First-principles data

Within HSE06, W2IrRu in I4/mmm (on the lattice of W2IrCo) is found to have a theoretical band gap Eg of 0.0 eV.

half-Heusler MgPtSb in F-43m (+1% biaxial strain in the (110) plane) was studied in HSE06, where its average DOS within approximately ±0.2 eV of the Fermi level equals 0.349 states/eV per atom, its mean Fermi speed equals 9.405 10⁵ m/s, its E_strained − E_unstrained equals 1.806 meV/atom and its average in-plane stress (tensile positive) equals 1.548 GPa.